Within r2SCAN, CuYS₂ (P2₁/c) is found to have a theoretical density of 4.84 g cm⁻³, a decomposition energy (negative if stable) of -9 meV per atom and an E_coh of 5.09 eV/atom.
Within r2SCAN, ThCr2Si2-type Co₂LaP₂ is found to have a theoretical density of 6.64 g cm⁻³, an E_coh of 5.04 eV/atom and an electronic DOS g(E_F) of 0.485 per eV per atom.
Within r2SCAN, lithium bisulfide (LiHS) (Fdd2) is found to have a heat of formation of -0.83 eV/atom. When LiHS (phase not stated) is measured, the formation enthalpy is -0.8789 eV/atom.
Within r2SCAN, Ru₂Cs₃O₈ (R3̄m) is found to have a theoretical density of 4.42 g cm⁻³, a decomposition energy (negative if stable) of -24 meV per atom, an E_coh of 4.28 eV/atom and an electronic DOS g(E_F) of 0.70 per eV per atom.